Computed values

Compound; Space group; System; Functional; Remark; Formation energy E_f [eV]
LaRhPdSbAs; P4/nmm, No. 129; neutral C interstitial, 30-atom cell, chemical potentials of the pure elements; r2SCAN+SOC; doubtful: it includes the strain energy of another functional's geometry; 3.0
Ti3Cr2C2N3; R-3m; neutral N vacancy (next to 3 Cr and 3 Ti), 40-atom cell, from the pure elements; PBEsol; doubtful; 1.0